Computed values

optB88-vdW on rev-vdW-DF2 geometries predicts that an ordered monolayer of the carboxylic acid C5H10O2 (R-COOH → RCOO* + ½ H2, R = butyl) on bare Co(0001) (4.76 molecules per nm², 1 per cell) (remark: not checked against measurements; uncertain by about 0.2 μB) has a change in the ferromagnetic slab's spin moment on coating of -0.1 μB per molecule.